First-principles data

compound & symmetry & case & method & remark & result \\
\hline
monoclinic HfO2 & P21/c & N on O's site next to a vacancy of O, on the O site with 4 Hf neighbours at a mean 2.20 Å and the O site with 4 Hf neighbours at a mean 2.20 Å, net spin 1 μB at charge 0 and 0 μB at charge -1, in a metastable form at charge 0 & DFT-r2SCAN & such values missed their lab check & E(q = 0, R$_{eq}$ of q = -1) − E(q = 0, R$_{eq}$ of q = 0) 0.91 eV; HR factor, q = 0, starting at the q = -1 geometry 27; effective phonon energy ħΩ in charge state 0, along the 0/-1 configuration coordinate 26 meV; E(q = -1, R$_{eq}$ of q = 0) − E(q = -1, R$_{eq}$ of q = -1) 0.89 eV; HR factor, q = -1, starting at the q = 0 geometry 26; effective phonon energy ħΩ in charge state -1, along the 0/-1 configuration coordinate 27 meV \\
beta-SiC & - & substitutional zinc impurity at the silicon site (Zn$_{Si}$), net magnetization 1 μB (q = -1), 0 μB (q = -2) & DFT-HSE06 & such values missed their lab check & E(q = -1, R$_{eq}$ of q = -2) − E(q = -1, R$_{eq}$ of q = -1) 0.34 eV; HR factor, q = -1, starting at the q = -2 geometry 6.4; effective phonon energy ħΩ in charge state -1, along the -1/-2 configuration coordinate 46 meV; E(q = -2, R$_{eq}$ of q = -1) − E(q = -2, R$_{eq}$ of q = -2) 0.41 eV; HR factor, q = -2, starting at the q = -1 geometry 6.8; effective phonon energy ħΩ in charge state -2, along the -1/-2 configuration coordinate 53 meV \\